First-principles data

We ran GGA-PBEsol on the band of the wag of BH2 bonded to two Ge (one mode per cell) at the reacting site after the step BH3(g) → BH2* + H* (at the two atoms of one dimer (bare Ge and bare Ge)) on clean Si(001)-(2×1) surface (2.4 nm² per periodic cell) (remark: the product may have lower forms) and found that its harmonic wavenumber is 717 cm⁻¹.
We ran GGA-PBEsol on the band of the antisymmetric deformation of CH3 bonded to Si (6 modes per cell) at the reacting site after the step O-H* + SiMe3(OEt) → O-SiMe3* + EtOH on a-SiO2 (4.1 OH/nm²) (1.5 nm² per periodic cell) (remark: such values missed their lab check in r2SCAN+rVV10; one small patch, and a learned potential made the glass; the product may have lower forms) and found that its intensity-weighted centroid of the harmonic frequencies is 1385 cm⁻¹.